DFT-PBEsol gives monoclinic IrCo2Ni8 [C2/m] (-1% strain applied along the [010] axis) a longest distance from Ni to its first shell of neighbours of 2.565 Å and a mean transverse strain of 0.378 %. DFT (r2SCAN) predicts that NbNi3 [Pmmn] has a longest distance from Ni to its first shell of neighbours of 2.688 Å. DFT (r2SCAN) predicts that orthorhombic Zr3NiO [Cmcm] (biaxially strained by +1.5% in the (010) plane) has a longest distance from Ni to its first shell of neighbours of 2.669 Å and a strain normal to the (010) plane of -1.178 %. DFT (r2SCAN) predicts that monoclinic NiPd2Sn4 [Cm] (biaxially strained by -1.5% in the (010) plane) has a longest distance from Ni to its first shell of neighbours of 2.803 Å and a strain normal to the (010) plane of 1.761 %.